Computed values

sodium silver lithium sulfide Na3AgLi4S4 (P-43m, No. 215) by PET-OMAD-S (machine-learned potential) => volume per atom 18.8 Å³/atom
TaMo intermetallic (Cmmm, No. 65), (010) surface plane, d_slab = 11.6 Å by PBE => work function Φ 4.63 eV
RuCoAl2 intermetallic (P4/mmm, No. 123) by PW91 => near-Fermi-level density of states (DOS, window half-width ≈ 0.2 eV) 0.543 states/eV per atom, mean magnitude of the group velocity on the Fermi surface 3.989 10⁵ m/s
calcium lead fluoride CaPbF4 (R-3m, No. 166), neutral missing F atom (next to 1 Ca, 6 F and 3 Pb), biaxially strained by -1% in the (0001) plane ({111} in cubic notation), cell of 24 atoms by PBEsol => computed largest energy gap near the Fermi level 3.003 eV, computed energy gap between occupied and unoccupied states 0.000 eV
In3NAs2 (Imm2, No. 44), (100) surface plane, d_slab = 8.0 Å by HSE03 => computed band gap Eg 1.25 eV
tungsten molybdenum telluride WMo3Te8 (P-6m2, No. 187), neutral missing Te atom (site 4 of 4), 36-atom supercell by rVV10 => net spin magnetic moment per cell 2 Bohr magnetons, largest local spin magnetic moment μ_spin 0.539 Bohr magnetons
orthorhombic TiNiSi, (001) surface plane, d_slab = 10.5 Å by LDA => near-Fermi-level density of states (DOS, window half-width ≈ 0.2 eV) 0.823 states/eV per atom
In5P3Sb2 (I-4m2, No. 119) by PBEsol => volume per atom 28.8 Å³/atom